Simulation summary

formation of 2 H* from surface-bound H$_2$ on the (321) facet of Mo with C$_6$H$_6$ already adsorbed at an areal density of 1.8 nm⁻², slab cell with a surface area of 1.67 nm²; r2SCAN+rVV10//rev-vdW-DF2 (remark: the same calculation in rev-vdW-DF2 missed its lab check on clean surfaces' barriers); E$_a$,rev (from separately adsorbed products) 1.25 eV; energy of the activated complex relative to the reactant in the gas phase -0.41 eV